DFT results

Within RPBE//rev-vdW-DF2, an adlayer of AlCl on Al/Ni-terminated NiAl(110) (0.94 nm² cell) (remark: not checked against measurements; lies above a mixture of thinner and denser layers in rev-vdW-DF2) is found to have an average E_ads at 3.2 adsorbates/nm², negative for exothermic adsorption of -2.01 eV, an average E_ads at 4.3 adsorbates/nm², negative for exothermic adsorption of -2.01 eV and an average E_ads at 5.3 adsorbates/nm², negative for exothermic adsorption of -1.94 eV. Within r2SCAN+rVV10//rev-vdW-DF2, SiI2CH2CHCH2* → CH2CHCH2* + SiI2* on Si-terminated CoSi2(111) (remark: not checked against measurements) is found to have a reaction energy at infinite separation of the adsorbed species of 0.12 eV. Within PBE0-D3(BJ)//ωB97X-D3(BJ), the gas-phase ion-pair formation e⁻ + CoCp(CO)(N2) → CoCp(N2)⁻ + CO⁺ + e⁻ (remark: not checked against measurements; the double hybrid and the other functionals disagree; a ground state's spin is unsure) is found to have a thermodynamic energy threshold E_thr at 0 K of 14.68 eV. The reaction OH* + H* → O* + H2(g) (elimination from an adsorbed fragment; the group's H leaves with the other site's H) at two neighbouring top atoms (Ga-OH and Ga-H) on otherwise H-terminated GaN(0001) (H on three top atoms in four, 1.05 nm² cell) was studied in r2SCAN+rVV10 (remark: the surface rearranged as it relaxed), where its qB(reacting Ga, TS) equals 1.68 e and its qB(reacting O, TS) equals -1.25 e. Within DFT (PBEsol), polar orthorhombic (Pca2_1) ZrO2, Sc on 6.25% of cation sites, compensating O vacancies on 1.56% of O sites, uncompensated O vacancies on 1.56% of O sites (stress-free, one quasi-random Zr30Sc2O62 cell, uniform polarization reversal with the polar and spacer layers swapping roles) (remark: not checked against measurements) is found to have a ferroelectric switching barrier of 34.0 meV per formula unit, an end-point energy difference of the switching path (final minus initial) at fixed dopant arrangement of 8.8 meV per formula unit and a Ps = ΔP/2 along the c axis of 53.9 μC cm⁻². A C atom (in C3H9O3Si; bonded to 3 H and O) of the adsorbed product of the step O-SiMe3* + O3 → O-SiMe2(OOOMe)* (earlier: SiMe3(NMe2) binds at O-H and loses NMe2 as HNMe2) on (101) surface of α-cristobalite SiO2 with a single-silanol density of 4.9 nm⁻² (coverage 0.61 per nm²) was studied in r2SCAN+rVV10 (remark: the product may have lower forms), where its internuclear distance of the carbon-hydrogen bond equals 1.09 angstrom, its internuclear distance of the carbon-oxygen bond equals 1.43 angstrom and its vertical offset Δz from the highest non-H atom of the pre-adsorption surface equals 1.8 angstrom. The band of the O-H stretch of OH bonded to two Al and Hf (one mode per cell) at the reacting site after the step O-H* + Hf(OMe)4 → O-Hf(OMe)3* + MeOH on hydroxylated alpha-Al2O3 (0001) carrying 15.3 × 10¹⁴ bridging OH/cm² (1.4 nm² cell) was studied in rev-vdW-DF2 (remark: such values missed their lab check in r2SCAN+rVV10; the product may have lower forms), where its harmonic vibrational wavenumber ν̃ equals 3583 cm-1. A substitutional beryllium impurity in Si (silicon) (in its lowest form at each charge) was studied in r2SCAN meta-GGA, where its one third of the trace of the isotropic elastic dipole tensor, Tr(P)/3, in the -2 charge state with the Fermi energy at the valence-band edge (positive if the defect expands the lattice) equals -4.5 eV. Within HSE06 on r2SCAN+rVV10 geometries, vacancy-compensated P42/nmc ZrO2 with 12.5 cation% Y and 3.12% of the O sites empty (dopants filling adjacent cation layers in sequence, layer normal along c of the polar phase) (stress-free, Zr28Y4O62 cell) (remark: not checked against measurements) is found to have a calculated bandgap (counting any defect levels) of 5.60 eV. An O atom (bonded to 2 H, and to Mo of the surface) of intact adsorbed H2O on O-covered Mo(110) (0.50 ML, threefold sites, 2×1) (coverage 0.89 per nm²) was studied in r2SCAN on r2SCAN+rVV10 geometries, where its ground-state q_Bader(O) equals -1.28 e, its net Bader charge of the core-ionized oxygen atom, core-hole charge included equals -1.36 e and its increase in the adsorbate's Bader electron population with the core hole (an overestimate of the charge transfer) equals 0.40. Within r2SCAN meta-GGA, an O atom (bonded to 1 In and 2 Ga; 2.97 Å from the defect) at an O vacancy holding one H (charge +1; as H on metal; the missing O was bonded to 2 Ga and 1 Zn; nearest metals Ga at 1.7 Å, Zn at 1.8 Å, Ga at 2.8 Å, Zn at 3.4 Å and Ga at 3.7 Å) in InGaZnO4 (amorphous, low density, 5.24 g/cm³) (remark: such values missed their lab check; a learned potential made the glass; the structure isn't a minimum in HSE06; includes a lasting rearrangement of the glass) is found to have a C_Q (e²qQ/h) of ¹⁷O of 5.94 MHz and an EFG asymmetry parameter η of 0.47. Within scalar-relativistic r2SCAN, an isolated neutral Be–Cr atom pair (lowest electronic state found) is found to have an energy of the highest occupied orbital at an internuclear distance of 0.7 Å of -2.88 eV, an energy of the highest occupied orbital at an internuclear distance of 0.8 Å of -3.09 eV, an energy of the highest occupied orbital at an internuclear distance of 0.9 Å of -3.37 eV, an energy of the highest occupied orbital at an internuclear distance of 1 Å of -3.61 eV, an energy of the highest occupied orbital at an internuclear distance of 1.1 Å of -3.86 eV and an energy of the highest occupied orbital at an internuclear distance of 1.2 Å of -5.14 eV.